DFT results

At the ωB97X-D3(BJ) level, an intermediate complex in the ligand exchange HfCl$_{4}$ + BH$_{3}$ → HfHCl$_{3}$ + BH$_{2}$Cl in the gas phase (singlet spin state, old bonds retained alongside the new) shows a Hf-Cl distance (bond that the reaction breaks) of 2.56 Å, a Hf-Cl Mayer bond order (bond that the reaction breaks) of 0.53, a B-H distance (bond that the reaction breaks) of 1.24 Å, a B-H Mayer bond order (bond that the reaction breaks) of 0.71, a Hf-H distance (bond that the reaction forms) of 2.17 Å and a Hf-H Mayer bond order (bond that the reaction forms) of 0.25.
According to transition-state theory on r2SCAN+rVV10, the reaction Si-CH3 + H2O → Si-OH + CH4 of one molecule with one Si-CH3 bond in OSG (SiCOH) with one methyl group per Si atom (modeled as Si$_{22}$C$_{22}$O$_{33}$H$_{66}$) (one site picked for a low-lying TS, d(Si–C) = 1.85 Å, attacked Si bound to 2 O + 2 C, leaving C to 3 H + 1 Si, ∠Si–C–X = 111°, 111°, 113°) (remark: not checked against measurements; the glass is a bond-switching model; no tunnelling or back reaction) has a log10 of the prefactor in s⁻¹ (including the zero-point term, 25 °C) of 13.3, a log10 of the rate constant in s⁻¹ (once the molecule is beside the bond, 400 °C) of -3.3, a log10 of the rate per bond in s⁻¹ (in equilibrium with the gas at 1 bar, 400 °C) of -6.9, a log10 of the prefactor in s⁻¹ (including the zero-point term, 400 °C) of 12.2, a log10 of the rate constant in s⁻¹ (once the molecule is beside the bond, 900 °C) of 3.0 and a log10 of the rate per bond in s⁻¹ (in equilibrium with the gas at 1 bar, 900 °C) of -1.7.
At the r2SCAN+rVV10 level, the band of the skeletal bend at Zr bonded to seven O (mixed with the skeletal bend at Mo bonded to Cl and four O; 3 modes per cell) at the reacting site after the step O-H* + MoO2Cl2 → O-MoO2Cl* + HCl on hydroxylated monoclinic ZrO2(-111), with 4.5 bridging OH per nm² (1.3 nm² cell) (remark: the product may have lower forms; less sure, as it couples to atoms that were held) shows a share of the named motion in the band of 48 %.
According to ωB97M-V//ωB97X-D3(BJ), the gas-phase dissociative ionization e⁻ + ZrCpMe3 → ZrMe3⁺ + Cp + 2 e⁻ (remark: not checked against measurements) has a thermochemical threshold energy at 0 K of 10.78 eV.
At the LAK level, In$_{9}$Pt$_{13}$ (space group C2/m, #12) (r2SCAN-optimized geometry with lattice parameters b < c < a) shows a mean Fermi velocity of 5.47 ×10⁵ m/s.
At the HSE06 hybrid DFT level, an O vacancy with added S near the interface of amorphous HfO2 on amorphous In2O3 (1.0 Å into the amorphous HfO2 from interface 1) (remark: one site in one model; a metastable level; this method missed its lab check) shows a transition level above valence band of amorphous In2O3 (+4/+3) of 1.62 eV, a transition level above valence band of amorphous In2O3 (+3/+2) of 0.47 eV and a transition level above valence band of amorphous In2O3 (+1/0) of 0.92 eV.
At the ωB97X-D3(BJ) level, MoOCl$_{4}$ + Si$_{2}$H$_{6}$ → MoO(SiH$_{3}$)Cl$_{3}$ + SiH$_{3}$Cl (silylation, gas phase) shows a reaction entropy at 298 K and 1 bar of 11.3 J/(mol K) and a zero-point contribution to the reaction enthalpy of 4.3 kJ/mol.
At the HSE06 hybrid DFT level, interstitial O in wurtzite CdS (space group P63mc) (remark: a lower state may be missing; this method missed its lab check) shows a transition level above valence band (+1/0) of 0.64 eV and a transition level below conduction band (+1/0) of 1.59 eV.
According to LAK + Landauer transport, the CsCl-type NiAl(110) / 4 atomic planes of W2N (fcc metal with ordered N in half of its octahedral holes)(001) / CsCl-type NiAl(110) junction (films in order from the bottom, supercell of 3/2/3 surface cells, strained ≤ 3.7% to match, close-packed rows of each film at 11° then 11° to those of the film below) (remark: the same calculation in r2SCAN missed its lab check on sharp joins of pure metals; an idealized interface) has a specific resistance of 2.24 fΩ m², a mean electron reflection probability of 69.6 % and a Landauer conductance per area of 0.3106 ×10¹⁵ S/m².
At the r2SCAN meta-GGA level, wurtzite AlN with Sc on 50% of the cation sites, with the dopants confined to every second basal plane (stress-free, Al24Sc24N48 cell) shows a lattice constant a of 3.323 Å and a lattice constant c of 5.166 Å.
According to ωB97M-V//ωB97X-D3(BJ), the dissociation of TaH$_{2}$F$_{3}$⁻ into TaH$_{2}$F$_{2}$⁻ and F in the gas phase (remark: not checked against measurements; a ground state's spin is unsure) has a dissociation energy at 0 K of 6.39 eV.
According to ωB97X-D3(BJ), gaseous Ga(OMe)3⁺ (doublet, rearranged, cation of: trimethoxogallium) has a zero-point energy of 3.380 eV.
At the DD-PBE0 on HSE06 geometries level, an In vacancy defect in zinc blende InP (space group F$\bar{4}$3m, #216) (charge -1, spin 1, about C2v symmetry, nucleus: P with 4 In at 2.56 to 2.57 Å, 4.09 Å from the atom with the most spin, mean of 4 alike) (remark: a lower, rearranged state exists; the ground state is unsure) shows a net spin on the atom (in its Voronoi cell) of 0.045 electrons.
At the r2SCAN on a learned potential's geometries level, an extra O atom in amorphous Ta2N (mean over cells) (remark: a learned potential made the glass; too high, as those sites weren't relaxed in DFT) shows a median energy of its other sites above the most stable of 1.87 eV.
According to HSE06 on r2SCAN geometries, an In atom (bonded to 5 O at 2.02 to 2.35 Å) in amorphous InGaZnO4 of low density (5.24 g/cm³) (defect-free, quenched sample 5) (remark: such values missed their lab check, which had only other elements; a learned potential made the glass) has a quadrupole coupling C_Q of ¹¹⁵In of 247 MHz.
At the RPBE//r2SCAN+rVV10 level, the reaction AcOH → C2H3O2* + H* (by C-H scission; AcOH = acetic acid) on clean C54-TiSi$_{2}$(001) surface (lateral cell area: 1.57 nm²) (remark: not checked against measurements; other bonds change too; the slab has a lower form) shows a reaction energy (from the separated reactants to the adsorbed products) of -0.09 eV.